DFT results

Q: What does rev-vdW-DF2 give for a bilayer of BiTeCl (Te-Bi-Cl from the bottom) sliding from AbC AbC to AbC BcA stacking (anion positions in capital letters, lowest atomic plane first) (remark: not checked against measurements; sensitive to the choice of valence shells)?
A: The E<sub>b</sub> in AbC AbC stacking is 13.78 meV Å⁻², the barrier for layer sliding away from the AbC AbC registry is 24.69 meV per unit cell, the areal energy barrier to sliding, leaving the AbC AbC stacking configuration is 1.578 meV Å⁻², the sliding energy barrier from AbC BcA stacking is 17.38 meV per unit cell and the peak interlayer shear stress (AbC AbC start) is 319 MPa.